DFT results

## beta-GaSe in P63/mmc, -2.4% biaxial strain in the (0001) plane
PBE+D3(BJ) results
strain perpendicular to the (0001) plane: 1.253 %

## ordered HgS0.5Se0.5 in P3m1, (0001) biaxial strain, ε = -3.6%
PBEsol results
strain perpendicular to the (0001) plane: 3.465 %

## Bi2FeO6Ru in R3, (0001) biaxial strain, ε = +1%
PBEsol results
strain perpendicular to the (0001) plane: -1.736 %

## CdPbSSe in R3m, (0001) biaxial strain, ε = -1.5%
r2SCAN+rVV10 results
strain perpendicular to the (0001) plane: 1.085 %

## Cd4SSeTe2 in P3m1, (0001) biaxial strain, ε = -1.5%
r2SCAN results
strain perpendicular to the (0001) plane: 1.304 %

## CuZn in R-3m, (0001) biaxial strain, ε = +1.5%
PBEsol results
strain perpendicular to the (0001) plane: -0.908 %

## Mo3ReS8 in P-6m2, (0001) biaxial strain, ε = +3%
PBE+D3(BJ) results
strain perpendicular to the (0001) plane: -1.117 %

## R8 elemental silicon, (0001) biaxial strain, ε = +1%
PBE results
strain perpendicular to the (0001) plane: -0.535 %

## InGaAlP3 in P3m1, -1% biaxial strain in the (0001) plane
PBEsol results
strain perpendicular to the (0001) plane: 0.548 %

## AlGaO3 in R3, (0001) biaxial strain, ε = +0.75%
PBE results
strain perpendicular to the (0001) plane: -0.359 %

## δ′-niobium(III) nitride, (0001) biaxial strain, ε = -0.5%
PBEsol results
strain perpendicular to the (0001) plane: 0.277 %

## ilmenite (FeO3Ti), (0001) biaxial strain, ε = -1.2%
PBE results
strain perpendicular to the (0001) plane: 1.172 %

## BST 50/50 in R3m, (0001) biaxial strain, ε = -0.8%
PBE results
strain perpendicular to the (0001) plane: 0.298 %

## Hf2Se6Zr in P-3m1, (0001) biaxial strain, ε = +2.4%
PBE+D3(BJ) results
strain perpendicular to the (0001) plane: -0.976 %

## N7NbTi2Zr4 in R-3m, (0001) biaxial strain, ε = +0.5%
PBE results
strain perpendicular to the (0001) plane: -0.454 %

## CoO2Zn in P3m1, (0001) biaxial strain, ε = +0.75%
PBE results
remark: not the ground state
strain perpendicular to the (0001) plane: -0.675 %